## TaMoCS [P3m1, #156]
PBEsol results
lowest zone-center optical phonon frequency (negative if imaginary): 165.1 cm-1
ρ$_{ph}$(300 K) in the ab plane: 30.31 μΩ·cm
300 K lattice-scattering resistivity along c: 33.41 μΩ·cm
λ: 0.750
300 K electron mean free path: 3.487 nm

## Zn$_3$In$_2$ [R$\bar{3}$m, #166]
PBEsol results
lowest zone-center optical phonon frequency (negative if imaginary): 43.84 cm-1